Calculated properties

1. (332) boundary between β-Sn grains tilted symmetrically about [1-10]: DFT (r2SCAN) (remark: not checked against measurements) bulk W_sep on the GB planes 1.09 J/m2
2. (31-42) twin in WC-type TaN: DFT (r2SCAN) (remark: not checked against measurements) bulk W_sep on the GB planes 6.74 J/m2